DFT results

When gaseous PdOBr⁺ (triplet, cation of: bromooxopalladium) is calculated with PBE0-D3(BJ)//ωB97X-D3(BJ) (remark: the singlet is spin-contaminated, so the true gap may differ much; a ground state's spin is unsure), the ΔE<sub>elec</sub>(singlet − triplet) is 0.27 eV.